{"formula": "V5MoFe2", "sg": "I4/mmm", "case": "Co substituting for Fe, 25% Co", "xc": "r2SCAN", "remark": "doubtful", "mean density of states in a window of roughly ±0.4 eV centred on EF [states/eV per atom]": 0.761, "spin polarization near the Fermi level [%]": 13.53, "total spin magnetic moment of the cell [μB]": 2.754, "maximum atom-resolved spin moment [μB]": 2.159}